Relaxed structures from a DFT study of Be on B's site next to a vacancy of B in BN (F-43m)

They can include metastable forms and reference structures, such as a clean host or a free molecule. Learned potentials proposed many of the starting structures, and made any amorphous part.

A periodic cell (B126BeN128, charge -1, net moment 3 μB), relaxed in HSE06:
255
Lattice="-7.1926 7.1926 7.1926 7.1926 -7.1926 7.1926 7.1926 7.1926 -7.1926" pbc="T T T"
B 5.395 7.192 -5.393
N 4.494 4.5 -4.49
N 6.294 6.293 -4.495
N 4.496 8.092 -4.495
B 3.593 3.599 -3.594
B 5.394 5.396 -3.595
N 4.494 2.698 -2.696
N 2.696 4.496 -2.695
N 6.292 4.495 -2.698
N 9.873 4.476 -2.7
N 4.495 6.295 -2.697
B 3.597 1.797 -1.796
B 10.789 1.798 -1.799
B 1.8 3.593 -1.793
B 5.394 3.597 -1.799
B 8.986 3.591 -1.803
B 3.594 5.396 -1.798
B 7.195 5.395 -1.801
B 5.394 7.193 -1.799
B 3.594 8.99 -1.8
N 0.9 0.897 -0.898
N 4.496 0.899 -0.898
N 11.689 0.898 -0.899
N 2.701 2.693 -0.898
N 6.294 2.699 -0.902
N 9.889 2.695 -0.901
N 0.912 4.481 -0.895
N 4.495 4.497 -0.901
N 8.091 4.496 -0.902
N 2.697 6.292 -0.898
N 6.293 6.295 -0.9
N 4.494 8.09 -0.901
N 2.696 9.888 -0.903
B 3.597 -0.001 0.006
B 7.194 0.001 -0.001
B 10.79 0.001 0
B 1.801 1.794 0.005
B 5.397 1.8 -0.001
B 8.993 1.8 -0.003
B 0.004 3.593 0.005
B 3.597 3.598 -0.001
B 7.195 3.6 -0.004
B 1.799 5.391 0.004
B 5.395 5.397 -0.003
B 3.593 7.191 -0.001
B 1.791 8.985 -0.006
B 5.391 8.989 -0.001
B 3.593 10.784 -0.004
B 1.795 12.584 -0.001
B -0.001 14.384 0
N 4.494 -0.9 0.9
N 8.09 -0.897 0.899
N 11.687 -0.898 0.9
N -0.898 0.897 0.901
N 2.7 0.897 0.902
N 6.302 0.903 0.891
N 9.893 0.9 0.895
N 0.903 2.692 0.904
N 4.499 2.707 0.89
N 8.097 2.702 0.893
N 11.69 2.694 0.901
N -0.896 4.481 0.913
N 2.701 4.493 0.902
N 6.295 4.502 0.893
N 0.91 6.29 0.911
N 4.495 6.293 0.899
N 2.696 8.089 0.898
N 6.291 8.092 0.901
N 0.894 9.885 0.895
N 4.493 9.884 0.894
N 2.692 11.678 0.889
N 0.892 13.484 0.893
B 3.597 -1.797 1.805
B 7.186 -1.793 1.804
B 10.786 -1.794 1.802
B 1.809 -0.003 1.81
B 5.391 -0.007 1.806
B 8.992 0.005 1.796
B 0.004 1.794 1.802
B 3.595 1.794 1.804
B 7.199 1.804 1.794
B 10.791 1.799 1.797
B -1.794 3.593 1.801
B 1.802 3.593 1.803
B 5.4 3.603 1.793
B 8.995 3.601 1.794
B 0.003 5.391 1.8
B 3.598 5.392 1.8
B 7.195 5.398 1.795
B 1.799 7.188 1.8
B 5.393 7.192 1.799
B -0.007 8.985 1.792
B 3.592 8.987 1.795
B 1.792 10.784 1.793
B -0.002 12.584 1.796
N 2.633 -0.969 2.634
N 4.576 0.981 2.618
N 8.088 -2.695 2.7
N 6.289 -0.899 2.697
N 9.889 -0.896 2.699
N 0.902 0.897 2.7
N 8.104 0.903 2.683
N -0.898 2.693 2.702
N 2.7 2.696 2.7
N 6.305 2.721 2.68
N 9.894 2.701 2.694
N -2.696 4.496 2.697
N 0.901 4.493 2.702
N 4.497 4.496 2.697
N 8.097 4.503 2.693
N -0.899 6.292 2.698
N 2.7 6.292 2.701
N 6.293 6.294 2.697
N 0.897 8.089 2.697
N 4.494 8.09 2.697
N -0.903 9.888 2.697
N 2.692 9.884 2.693
N 0.889 11.678 2.693
B 7.191 -3.597 3.6
B 1.804 -1.797 3.598
B 5.376 -1.81 3.586
B 8.984 -1.793 3.602
B 0.005 -0.001 3.598
B 7.187 0.019 3.598
B 10.787 0.002 3.597
B -1.797 1.797 3.598
B 1.803 1.794 3.596
B 5.412 1.798 3.604
B 8.992 1.803 3.592
B -3.594 3.599 3.594
B -0.002 3.598 3.598
B 3.601 3.59 3.601
B 7.2 3.603 3.593
B -1.799 5.396 3.594
B 1.8 5.392 3.599
B 5.395 5.393 3.597
B -0.002 7.191 3.594
B 3.596 7.191 3.597
B -1.801 8.99 3.594
B 1.794 8.987 3.593
B 5.392 8.991 3.597
B -0.005 10.784 3.594
B 3.591 10.785 3.592
N 6.344 0.953 4.443
N 8.093 -4.499 4.498
N 6.3 -2.711 4.499
N 4.524 -1.041 4.525
N 0.899 -0.9 4.495
N 8.09 -0.897 4.497
N -0.899 0.899 4.497
N 9.89 0.9 4.494
N -2.697 2.698 4.495
N 0.889 2.707 4.5
N 4.497 2.7 4.498
N 8.106 2.713 4.491
N -4.491 4.5 4.494
N -0.902 4.497 4.496
N 2.697 4.496 4.498
N 6.295 4.498 4.494
N -2.697 6.295 4.496
N 0.898 6.293 4.496
N 4.496 6.293 4.496
N -4.495 8.092 4.497
N -0.901 8.09 4.495
N 2.696 8.09 4.495
N 6.292 8.091 4.497
N 0.893 9.884 4.494
N 4.494 9.887 4.494
N 2.617 0.981 4.577
B 7.193 -5.395 5.397
B 5.396 -3.597 5.396
B 3.585 -1.81 5.377
B 7.19 -1.798 5.412
B 1.806 -0.007 5.392
Be 5.382 0.024 5.382
B 8.983 0 5.394
B -0.002 1.8 5.398
B 3.603 1.798 5.412
B 7.19 1.798 5.374
B -1.8 3.597 5.395
B 1.792 3.603 5.401
B 5.394 3.592 5.395
B 8.993 3.599 5.39
B -3.596 5.396 5.394
B -0.003 5.397 5.396
B 3.596 5.393 5.396
B 7.192 5.393 5.393
B -5.394 7.192 5.396
B -1.799 7.193 5.395
B 1.798 7.192 5.394
B 5.394 7.192 5.395
B -0.002 8.989 5.392
N 6.296 -4.5 6.297
N 4.498 -2.711 6.301
N 6.339 -0.95 6.34
N 2.696 -0.899 6.29
N 0.89 0.903 6.303
N 8.09 0.897 6.29
N 4.442 0.953 6.345
N -0.903 2.699 6.295
N 2.679 2.721 6.306
N 6.29 2.699 6.291
N -2.699 4.495 6.293
N 0.892 4.502 6.296
N 4.493 4.498 6.296
N 8.09 4.495 6.291
N -4.495 6.293 6.294
N -0.901 6.295 6.294
N 2.696 6.294 6.294
N 6.292 6.294 6.293
N 0.9 8.092 6.291
B 5.396 -5.395 7.194
B 3.6 -3.597 7.192
B 1.803 -1.793 7.187
B 5.412 -1.798 7.191
B -0.002 0.001 7.195
B 3.597 0.019 7.188
B 7.187 -0.018 7.188
B 1.793 1.804 7.2
B 5.373 1.798 7.191
B -0.004 3.6 7.196
B 3.592 3.603 7.2
B 7.186 3.591 7.187
B -1.801 5.395 7.196
B 1.794 5.398 7.196
B 5.393 5.393 7.193
N 2.7 -2.695 8.089
N 0.898 -0.897 8.091
N 4.496 -0.897 8.091
N 2.682 0.903 8.105
N 6.289 0.897 8.091
N 0.892 2.702 8.097
N 4.49 2.713 8.107
N -0.902 4.496 8.092
N 2.692 4.503 8.098
N 6.29 4.495 8.091
B 3.601 -1.793 8.984
B 1.795 0.005 8.993
B 5.393 0 8.984
B -0.004 1.8 8.994
B 3.591 1.803 8.993
B -1.804 3.591 8.987
B 1.793 3.601 8.996
B 5.389 3.599 8.994
N 2.698 -0.896 9.89
N 0.895 0.9 9.894
N 4.493 0.9 9.891
N -0.901 2.695 9.89
N 2.693 2.701 9.895
N -2.701 4.476 9.874
B 1.802 -1.794 10.787
B -0.001 0.001 10.791
B 3.596 0.002 10.787
B 1.796 1.799 10.792
N 0.9 -0.898 11.688

A periodic cell (B126BeN128, charge -2, net moment 2 μB), relaxed in HSE06:
255
Lattice="-7.1926 7.1926 7.1926 7.1926 -7.1926 7.1926 7.1926 7.1926 -7.1926" pbc="T T T"
B 7.203 5.395 -5.395
B 5.398 7.19 -5.391
N 4.498 4.493 -4.491
N 8.097 4.517 -4.508
N 6.294 6.297 -4.494
N 4.498 8.091 -4.492
B 3.603 3.591 -3.589
B 7.212 3.608 -3.609
B 5.394 5.395 -3.59
B 3.595 7.193 -3.592
N 4.494 2.697 -2.694
N 8.057 2.854 -2.657
N 2.696 4.496 -2.694
N 6.283 4.513 -2.692
N 4.491 6.299 -2.693
N 2.695 8.093 -2.695
N 4.493 9.889 -2.697
B 3.604 1.8 -1.8
B 10.78 1.809 -1.809
B 1.797 3.595 -1.798
B 5.395 3.598 -1.781
B 9.003 3.617 -1.822
B 3.589 5.402 -1.789
B 7.188 5.398 -1.796
B 1.794 7.195 -1.791
B 5.388 7.197 -1.792
B 3.592 8.993 -1.792
B 1.798 10.786 -1.794
N 0.899 0.9 -0.901
N 11.696 0.893 -0.891
N 2.695 2.699 -0.898
N 6.247 2.749 -0.854
N 9.89 2.698 -0.906
N 4.479 4.512 -0.893
N 8.087 4.514 -0.89
N 2.69 6.3 -0.895
N 6.287 6.301 -0.894
N 0.896 8.091 -0.897
N 4.49 8.096 -0.895
N 2.697 9.891 -0.897
N 0.901 11.686 -0.897
B 0.004 -0.001 0
B 1.8 1.8 -0.001
B 5.399 1.818 -0.008
B 8.989 1.779 -0.012
B 12.587 1.796 -0.001
B 3.592 3.603 0.005
B 7.173 3.598 -0.005
B 10.782 3.59 -0.01
B 1.787 5.396 0.002
B 5.384 5.402 0.008
B 8.985 5.396 -0.002
B -0.006 7.188 0.006
B 3.581 7.206 0.018
B 7.186 7.196 0.004
B 1.796 8.992 0.02
B 0.012 10.778 0.016
N 0.902 -0.893 0.895
N 4.503 -0.889 0.891
N 11.695 -0.906 0.905
N -0.898 0.898 0.9
N 2.698 0.903 0.897
N 6.298 0.903 0.896
N 9.904 0.894 0.91
N 0.897 2.696 0.898
N 4.483 2.702 0.911
N 8.089 2.696 0.896
N 11.686 2.692 0.896
N 2.69 4.497 0.903
N 6.287 4.511 0.913
N 9.884 4.492 0.894
N 0.89 6.274 0.884
N 4.487 6.302 0.907
N 2.687 8.1 0.911
N 0.906 9.885 0.909
N -0.894 11.685 0.903
B 7.198 -1.799 1.799
B 10.794 -1.805 1.804
B 1.802 0.002 1.795
B 5.403 0.007 1.789
B 8.995 -0.004 1.798
B 0 1.798 1.798
B 3.595 1.803 1.799
B 7.194 1.799 1.789
B 10.789 1.792 1.798
B 1.794 3.6 1.801
B 5.389 3.601 1.8
B 8.984 3.59 1.79
B -0.012 5.391 1.791
B 3.584 5.403 1.806
B 7.185 5.399 1.802
B 1.761 7.218 1.832
B 5.382 7.203 1.806
B 0.03 8.962 1.838
B 3.562 9.024 1.833
B -1.786 10.776 1.809
B 1.825 10.771 1.827
N 4.52 -2.671 2.691
N 8.093 -2.701 2.702
N 2.702 -0.89 2.692
N 6.302 -0.891 2.695
N 9.893 -0.903 2.702
N 0.899 0.901 2.697
N 4.497 0.903 2.696
N 8.094 0.899 2.697
N -0.902 2.695 2.696
N 2.694 2.698 2.701
N 6.293 2.698 2.697
N 9.886 2.693 2.696
N 0.895 4.492 2.697
N 4.492 4.497 2.703
N 8.089 4.494 2.697
N -0.927 6.254 2.679
N 2.691 6.292 2.703
N 6.291 6.298 2.703
N 0.825 8.009 2.654
N 4.49 8.096 2.704
N -0.895 9.887 2.702
N 2.765 9.971 2.657
B 1.803 -1.797 3.591
B 5.4 -1.791 3.587
B 8.992 -1.8 3.6
B 0 0 3.598
B 3.599 0.002 3.592
B 7.196 0.002 3.594
B -1.8 1.798 3.598
B 1.797 1.8 3.597
B 5.396 1.799 3.595
B 8.989 1.796 3.596
B -0.002 3.599 3.595
B 3.595 3.598 3.6
B 7.193 3.593 3.596
B 10.783 3.591 3.593
B -1.808 5.386 3.585
B 1.792 5.403 3.601
B 5.395 5.392 3.599
B 8.988 5.391 3.594
B -0.008 7.202 3.568
B 3.585 7.196 3.59
B 7.189 7.193 3.599
B -1.788 8.971 3.597
B 5.383 8.992 3.597
B 3.583 10.786 3.568
N -0.954 8.035 4.439
N 4.497 -4.493 4.492
N 2.714 -2.671 4.491
N 6.294 -2.697 4.492
N 0.898 -0.892 4.495
N 4.501 -0.891 4.492
N 8.091 -0.899 4.496
N -0.901 0.901 4.498
N 2.696 0.901 4.494
N 6.295 0.9 4.495
N 0.898 2.697 4.496
N 4.497 2.696 4.497
N 8.091 2.695 4.496
N -0.902 4.49 4.492
N 2.699 4.491 4.499
N 6.297 4.491 4.498
N 9.884 4.49 4.494
N -2.714 6.277 4.488
N 0.896 6.284 4.497
N 4.505 6.281 4.501
N 8.091 6.292 4.496
N 6.294 8.09 4.498
N 2.781 7.997 4.586
B 5.388 -3.599 5.386
B 3.598 -1.794 5.384
B 7.189 -1.801 5.393
B 1.796 0 5.393
B 5.394 0 5.392
B -0.002 1.801 5.395
B 3.596 1.796 5.394
B 7.194 1.796 5.4
B -1.798 3.599 5.392
B 1.799 3.597 5.396
B 5.401 3.59 5.4
B -3.598 5.393 5.388
B 0.002 5.4 5.388
B 3.602 5.385 5.401
B 7.196 5.389 5.398
B -5.391 7.193 5.392
B -1.794 7.194 5.366
B 1.786 7.186 5.405
B 5.396 7.189 5.397
Be 0.014 8.963 5.369
N 6.292 -4.499 6.291
N 4.493 -2.699 6.288
N 8.089 -2.703 6.289
N 2.695 -0.895 6.291
N 6.289 -0.904 6.287
N 0.896 0.901 6.294
N 4.491 0.898 6.289
N -0.897 2.698 6.291
N 2.698 2.695 6.295
N 6.297 2.693 6.297
N -2.694 4.498 6.287
N 0.902 4.491 6.295
N 4.503 4.486 6.299
N -4.495 6.299 6.287
N -0.895 6.293 6.288
N 2.715 6.266 6.307
N 6.297 6.29 6.297
N 0.952 8.037 6.341
N -2.697 8.096 6.288
B 7.188 -3.6 7.188
B 5.388 -1.804 7.186
B 3.592 -0.003 7.189
B -1.802 1.807 7.196
B 1.796 1.797 7.193
B 5.397 1.789 7.197
B -3.593 3.603 7.196
B 0.001 3.599 7.191
B 3.602 3.589 7.199
B -5.386 5.397 7.191
B -1.791 5.402 7.183
B 1.803 5.386 7.199
B 5.402 5.386 7.199
B -3.588 7.2 7.184
B 0.021 7.193 7.186
B 3.6 7.184 7.197
N 6.286 -2.71 8.082
N 0.895 -0.895 8.095
N 4.484 -0.908 8.082
N -0.902 0.903 8.095
N 2.692 0.898 8.088
N 6.277 0.891 8.079
N -2.685 2.704 8.081
N 0.899 2.696 8.093
N 4.496 2.693 8.094
N -4.488 4.515 8.076
N -0.892 4.499 8.088
N 2.702 4.487 8.099
N 0.905 6.279 8.105
B 5.388 -3.601 8.985
B 3.59 -1.805 8.984
B 1.794 -0.001 8.99
B 5.391 -0.011 8.985
B -0.005 1.8 8.993
B 3.596 1.792 8.99
B -1.8 3.604 8.986
B 1.8 3.592 8.996
B -3.587 5.399 8.982
N 4.483 -2.711 9.884
N 2.691 -0.904 9.885
N 0.897 0.899 9.891
N 4.481 0.894 9.875
N -0.9 2.698 9.89
N 2.697 2.695 9.892
B 3.596 -0.004 10.783
B 1.799 1.796 10.79
B -0.003 3.594 10.789
N 2.696 0.898 11.685
N 0.898 2.695 11.688
B -0.002 1.796 12.586

A periodic cell (B126BeN128, net moment 2 μB), relaxed in DD-r2SCAN (22.4% exact exchange):
255
Lattice="-7.1836 7.1836 7.1836 7.1836 -7.1836 7.1836 7.1836 7.1836 -7.1836" pbc="T T T"
N 6.258 6.268 -4.505
B 3.59 3.591 -3.591
B 5.376 5.384 -3.599
B 7.165 7.199 -3.629
N 7.974 6.184 -2.811
N 4.489 2.693 -2.693
N 8.082 2.696 -2.694
N 2.694 4.49 -2.693
N 6.278 4.483 -2.699
N 4.489 6.287 -2.696
B 3.589 1.796 -1.792
B 7.184 1.796 -1.796
B 1.798 3.59 -1.793
B 5.383 3.588 -1.793
B 8.981 3.592 -1.798
B 3.592 5.39 -1.797
B 7.174 5.384 -1.785
B 1.797 7.184 -1.796
B 5.387 7.19 -1.802
B 3.59 8.982 -1.797
N 4.488 0.9 -0.896
N 8.081 0.9 -0.898
N 2.694 2.694 -0.897
N 6.289 2.695 -0.9
N 9.877 2.696 -0.899
N 0.9 4.488 -0.897
N 4.491 4.492 -0.9
N 8.083 4.496 -0.901
N 2.695 6.288 -0.9
N 6.288 6.289 -0.901
N 0.9 8.081 -0.897
N 4.489 8.084 -0.899
N 2.693 9.878 -0.898
B 3.585 0.005 0.005
B 7.182 0.002 0.002
B 1.794 1.795 0.006
B 5.388 1.798 0
B 8.978 1.795 -0.001
B 12.567 1.791 -0.005
B 0.006 3.586 0.005
B 3.593 3.593 0.001
B 7.182 3.591 0.001
B 10.779 3.585 0.001
B 1.8 5.388 0
B 5.385 5.388 0
B 8.965 5.386 0.002
B 0.006 7.181 0.004
B 3.592 7.185 -0.002
B 7.174 7.173 0.004
B 1.797 8.978 -0.001
B 5.376 8.987 0.004
B 1.791 12.569 -0.004
N 4.487 -0.896 0.901
N 8.08 -0.894 0.902
N 2.69 0.898 0.9
N 6.286 0.9 0.899
N 9.875 0.899 0.896
N 13.452 0.895 0.882
N 0.898 2.69 0.899
N 4.501 2.695 0.888
N 8.081 2.696 0.897
N 11.672 2.692 0.897
N -0.894 4.486 0.902
N 2.696 4.498 0.89
N 6.288 4.492 0.895
N 0.9 6.285 0.9
N 4.491 6.288 0.896
N -0.891 8.081 0.904
N 2.694 8.081 0.898
N 6.277 8.087 0.905
N 0.899 9.875 0.897
N 4.483 9.879 0.903
N 2.692 11.673 0.898
N 0.893 13.455 0.885
B 3.59 -1.795 1.796
B 7.184 -1.793 1.798
B 1.774 0.001 1.795
B 5.388 -0.001 1.797
B 8.978 0.002 1.797
B 12.56 0 1.783
B -0.005 1.779 1.793
B 3.589 1.811 1.798
B 7.182 1.796 1.797
B 10.774 1.795 1.795
B -1.793 3.588 1.8
B 1.809 3.585 1.802
B 5.387 3.593 1.795
B 8.975 3.589 1.799
B 0.006 5.383 1.802
B 3.593 5.387 1.795
B 7.182 5.387 1.797
B -1.786 7.186 1.805
B 1.798 7.181 1.798
B 5.383 7.181 1.799
B 0.004 8.978 1.798
B 3.59 8.979 1.797
B 1.798 10.771 1.79
B -0.008 12.567 1.783
N 0.84 0.845 2.641
N 4.491 -2.696 2.695
N 8.082 -2.692 2.696
N 2.694 -0.901 2.697
N 6.288 -0.899 2.695
N 9.876 -0.897 2.694
N 4.498 0.899 2.693
N 8.081 0.899 2.695
N 11.669 0.898 2.691
N -0.903 2.693 2.695
N 2.743 2.731 2.657
N 6.287 2.694 2.694
N 9.876 2.695 2.693
N -2.696 4.491 2.695
N 0.898 4.489 2.698
N 4.501 4.5 2.692
N 8.081 4.491 2.692
N -0.896 6.287 2.698
N 2.694 6.285 2.694
N 6.289 6.288 2.692
N -2.693 8.083 2.696
N 0.9 8.082 2.696
N 4.489 8.081 2.695
N -0.898 9.876 2.694
N 2.694 9.877 2.695
N 0.893 11.663 2.682
B 7.188 -3.594 3.593
B 1.811 -1.803 3.576
B 5.399 -1.805 3.591
B 8.981 -1.795 3.593
B 3.61 -0.026 3.603
B 7.185 -0.001 3.593
B 10.774 0.002 3.59
B -1.798 1.8 3.587
Be 1.749 1.786 3.602
B 5.389 1.795 3.593
B 8.978 1.796 3.592
B -3.594 3.593 3.592
B -0.005 3.595 3.609
B 3.589 3.59 3.577
B 7.182 3.591 3.592
B -1.8 5.393 3.597
B 1.794 5.382 3.593
B 5.388 5.388 3.59
B -3.593 7.186 3.595
B 0.001 7.183 3.595
B 3.589 7.18 3.592
B -1.796 8.98 3.594
B 1.796 8.978 3.592
B 5.388 8.977 3.592
B -0.002 10.771 3.588
N 2.696 -2.692 4.49
N 6.293 -2.7 4.49
N 4.511 -0.917 4.492
N 8.083 -0.899 4.491
N -0.902 0.901 4.487
N 2.832 0.922 4.466
N 6.288 0.895 4.493
N 9.877 0.899 4.489
N -2.699 2.697 4.49
N 0.84 2.747 4.543
N 4.498 2.695 4.489
N 8.081 2.693 4.489
N -0.915 4.506 4.493
N 2.69 4.488 4.49
N 6.286 4.489 4.488
N -2.7 6.292 4.491
N 0.896 6.287 4.492
N 4.488 6.284 4.488
N -0.898 8.083 4.491
N 2.692 8.082 4.489
N 6.285 8.08 4.488
B 5.398 -3.601 5.386
B 3.614 -1.81 5.371
B 7.19 -1.8 5.39
B 5.399 -0.005 5.393
B -0.018 1.833 5.372
B 3.61 1.785 5.414
B 7.185 1.795 5.389
B -1.808 3.605 5.388
B 1.774 3.593 5.387
B 5.388 3.591 5.389
B 8.978 3.591 5.386
B -3.597 5.393 5.389
B -0.006 5.392 5.392
B 3.585 5.383 5.383
B 7.182 5.386 5.386
B -5.39 7.184 5.39
B -1.8 7.187 5.391
B 1.793 7.182 5.387
B 5.384 7.181 5.385
B 3.59 8.977 5.385
N 6.287 -4.494 6.285
N 4.503 -2.706 6.29
N 6.292 -0.902 6.29
N 4.511 0.896 6.305
N -0.925 2.71 6.303
N 2.694 2.691 6.289
N 6.288 2.693 6.287
N -2.702 4.496 6.289
N 0.893 4.503 6.3
N 4.487 4.487 6.284
N 8.08 4.486 6.282
N -4.493 6.287 6.286
N -0.903 6.291 6.29
N 2.69 6.286 6.284
N 6.281 6.282 6.28
N 4.484 8.081 6.28
N 2.811 -0.989 6.377
N 0.791 1.016 6.388
B 5.4 -1.802 7.19
B 3.614 0.017 7.197
B 1.811 1.812 7.191
B 5.399 1.797 7.193
B -3.596 3.595 7.184
B -0.008 3.605 7.188
B 3.59 3.592 7.183
B 7.184 3.59 7.181
B -1.801 5.393 7.186
B 1.791 5.392 7.186
B 5.382 5.385 7.178
B 3.586 7.182 7.179
B 7.178 7.18 7.179
N 2.698 -2.696 8.084
N 0.9 -0.894 8.076
N 4.503 -0.902 8.094
N 2.696 0.898 8.08
N 0.893 2.706 8.092
N 4.491 2.693 8.084
N -0.903 4.495 8.087
N 2.692 4.49 8.083
N 6.281 4.484 8.076
N 4.481 6.283 8.075
B 3.596 -1.797 8.987
B 1.798 0.002 8.98
B -0.002 1.8 8.985
B 3.595 1.799 8.983
B -1.798 3.593 8.981
B 1.798 3.598 8.984
B 5.386 3.591 8.979
B 3.588 5.387 8.977
N 2.693 -0.897 9.876
N 0.899 0.899 9.876
N -0.898 2.694 9.879
N 2.694 2.693 9.878
N 4.483 4.485 9.876
B 1.794 -1.795 10.776
B 0 0 10.775
B 1.796 1.796 10.777
B -3.588 3.589 10.773
N 2.691 -2.692 11.673
N 0.897 -0.898 11.672
N 2.692 0.899 11.674
N -2.693 2.692 11.672
N 0.9 2.692 11.673
B 0.001 1.793 12.572
N 0.896 0.896 13.468
